Simulation summary

Q: What does GGA-PBE give for a (0001) thin film of vanadium disilicide (VSi$_{2}$) (thickness ~8 Å, Ti replacing the outermost V atoms) (remark: doubtful)?
A: The work function is 3.58 eV.

Task: estimate the GGA-PBE result for a (100)-oriented surface of cobalt gold germanide CoAuGe$_{2}$ [Pmn2$_{1}$, No. 31] (5.5 Å thick film).
Answer: work function 4.51 eV

Task: estimate the GGA-PBEsol result for a (110)-oriented surface of titanium palladium silicide TiPdSi$_{2}$ [Pmc2$_{1}$, No. 26] (8.8 Å thick film).
Answer: work function 4.55 eV

In experiments on CoSi2 (Fm-3m), the work function is 4.62 eV (polycrystal).
Q: What does WC give for the (111) CaF2-type cobalt disilicide surface (9.2 Å thick film)?
A: The work function is 5.23 eV.

Q: What does GGA-PBE give for a (100)-oriented surface of zirconium silicon telluride (ZrSiTe) [P4/nmm, No. 129] (14.9 Å thick film)?
A: The work function is 4.17 eV.

When CoSi (P213) is measured, the work function is 4.87 eV (polycrystal).
Task: estimate the DFT-LDA result for the (110) CsCl-type cobalt monosilicide surface [Pm$\bar{3}$m, No. 221] (9.7 Å thick film) (remark: doubtful).
Answer: work function 5.05 eV

In the lab, Rh (Fm-3m) shows a work function of 4.98 eV (thermionic).
Q: What does DFT-LDA give for the (0001) hcp elemental rhodium surface (8.7 Å thick film)?
A: The work function is 5.52 eV.

Task: estimate the GGA-PBEsol result for the (101) ThCr2Si2-type Rh$_{2}$BaAs$_{2}$ surface (3.8 Å thick film).
Answer: work function 4.37 eV

Q: What does PW91 give for the (110) surface of AgCd [Pm-3m] (14.1 Å film)?
A: The work function is 4.14 eV.

Task: estimate the DFT-LDA result for a (11$\bar{2}$0) thin film of elemental bismuth (Bi) (roughly 12 angstroms thick).
Answer: work function 4.52 eV

Q: What does r2SCAN+D3(BJ) give for an atomically thin sheet of cadmium tin sulfide CdSnS$_{2}$ [R3m, No. 160] (thickness of 3 layers) (remark: doubtful)?
A: The work function is 4.45 eV.

Q: What does HSE give for the (010) SnSi$_{3}$CGe$_{3}$ surface [Cm, No. 8] (7.6 Å thick film) (remark: doubtful)?
A: The work function is 3.75 eV.

Task: estimate the GGA-PBE result for the (001) intermetallic Ni$_{3}$Sn$_{4}$ surface [C2/m, No. 12] (10.0 Å thick film).
Answer: work function 4.39 eV

Task: estimate the LDA+U result for a sheet of CuSnO2 [P4mm] (4 layers) (remark: doubtful).
Answer: work function 5.56 eV

Q: What does GGA-PBEsol give for the (100) surface of LaRhSi3 [I4mm] (4.3 Å film)?
A: The work function is 3.95 eV.

Q: What does GGA-PBE give for a (010) thin film of tin(IV) oxide (SnO$_{2}$) (thickness ~12 Å, Se replacing the outermost O atoms)?
A: The work function is 4.74 eV.

When BiFeO3 (R3c) is measured, the work function is 4.8 eV.
Task: estimate the GGA-PBEsol result for a (11$\bar{2}$0)-oriented surface of bismuth iron oxide (BiFeO$_{3}$) [R3c, No. 161] (10.9 Å thick film) (remark: not the ground state).
Answer: work function 4.79 eV

Task: estimate the r²SCAN result for the (11-20) surface of FeCoNi [P3m1] (6.2 Å film).
Answer: work function 4.22 eV

Task: estimate the GGA-PBEsol result for the (0001) intermetallic FeCo$_{2}$ surface [P$\bar{3}$m1, No. 164] (18.5 Å thick film).
Answer: work function 5.10 eV

Q: What does DFT-LDA give for the (001) marcasite iron ditelluride surface (9.7 Å thick film)?
A: The work function is 5.05 eV.

Q: What does GGA-PBEsol give for the (100) Hf$_{2}$CSi surface [Pmn2$_{1}$, No. 31] (9.6 Å thick film)?
A: The work function is 4.10 eV.

Task: estimate the GGA-PBEsol result for a (001) thin film of indium metal (In) (thickness ~13 Å, Zn replacing the outermost In atoms).
Answer: work function 3.96 eV

Q: What does GGA-PBE give for a (100)-oriented surface of titanium platinum silicide TiPtSi$_{2}$ [Pmn2$_{1}$, No. 31] (6.1 Å thick film)?
A: The work function is 4.56 eV.

Task: estimate the GGA-PBEsol result for the (10$\bar{1}$0) C14 Al$_{2}$Hf surface [P6$_{3}$/mmc, No. 194] (9.0 Å thick film).
Answer: work function 3.96 eV

Q: What does GGA-PBEsol give for the (100) NbTaAsP surface [Imm2, No. 44] (6.7 Å thick film)?
A: The work function is 4.81 eV.

Q: What does AM05 give for an atomically thin sheet of YCI?
A: The work function is 4.32 eV.

Task: estimate the GGA-PBEsol result for the (001) B20 rhodium monogermanide surface [P2$_{1}$3, No. 198] (9.7 Å thick film).
Answer: work function 4.57 eV

Q: What does GGA-PBEsol give for the (10$\bar{1}$0) Nb$_{2}$CN surface [R$\bar{3}$m, No. 166] (4.5 Å thick film)?
A: The work function is 4.26 eV.

Task: estimate the GGA-PBEsol result for a (001)-oriented surface of rhenium cobalt silicide ReCoSi$_{2}$ [P2$_{1}$, No. 4] (4.7 Å thick film).
Answer: work function 4.56 eV

Task: estimate the DFT-LDA result for the (010) intermetallic CaAg surface [Cmcm, No. 63] (11.4 Å thick film).
Answer: work function 1.88 eV

Q: What does r²SCAN give for the (11$\bar{2}$0) 1H-AlCaSi surface (8.4 Å thick film)?
A: The work function is 4.21 eV.

Task: estimate the GGA-PBEsol result for a (110) thin film of titanium tantalum silicide TiTaSi$_{4}$ (with a thickness of about 8 Å, orientation given in the ordered crystal's own axes).
Answer: work function 4.29 eV